First-principles data

PBEsol run on TaNbMoP3 in R3 finished: density of states within about 0.2 eV of the Fermi level = 0.417 states/eV per atom
PET-MAD-S 1.6+D3(BJ) (machine-learned potential) run on Mg3Cd5Te8 in Amm2, Amm2 configuration, 54% heteroatomic pairs finished: formation energy = -0.74 eV per atom
MACE-MPA-0+D3(BJ) (machine-learned potential) run on α-MgCl2, ε_biax = +2.4% in the (0001) plane finished: lowest optical phonon at the zone centre (negative if imaginary) = 151.0 cm⁻¹
PBE run on Sr2NdIn in Fm-3m finished: net magnetic moment = 1.10 μB per atom
r2SCAN run on HfSiC2 in P3m1 finished: mean electron effective mass = 0.84 electron masses
PBEsol run on ZrTiO4 in Pmn2_1, ε_biax = +1.6% in the (010) plane finished: longest distance from Ti to its first shell of neighbours = 2.025 Å, strain normal to the (010) plane = -1.782 %
PBE run on Ti7CN6 in R-3m, [0001] axis strained by +2.4%, remaining dimensions unchanged finished: density of states within about 0.4 eV of the Fermi level = 0.417 states/eV per atom, energy relative to the unstrained cell = 8.092 meV/atom, uniaxial stress, positive in tension = 11.27 GPa
PET-OMat-S (machine-learned potential) run on Pd5CoSi2Ge in Amm2, [100] axis strained uniaxially by -2% finished: energy relative to the unstrained cell = 1.330 meV/atom, uniaxial stress, positive in tension = -1.407 GPa
PBE0@PBE run on SnSi3O8 in C2, pressurized to 9 GPa finished: calculated smallest direct gap = 5.915 eV
LDA run on Pb2ZnS2Te in I4mm, pressurized to 1.5 GPa finished: volume = 26.2 Å³ per atom
PBE run on beta-PbO2 in P42/mnm, +0.8% uniaxial strain along [110] finished: lattice constant a = 5.110 Å, lattice constant c = 3.429 Å, density = 8.872 g/cm³, mean distance to the nearest neighbour = 2.205 Å, shortest distance from Pb to its first shell of neighbours = 2.203 Å, longest distance from Pb to its first shell of neighbours = 2.232 Å [measured: unstrained PbO2 (P42/mnm): density = 9.4 g/cm³ (298 K); unstrained PbO2 (rutile, P42/mnm): a = 4.946, c = 3.379 Å]
PET-OMat-S+D3(BJ) (machine-learned potential) run on Ga4Te2SeS in P3m1 finished: lowest optical phonon at the zone centre (negative if imaginary) = 17.41 cm⁻¹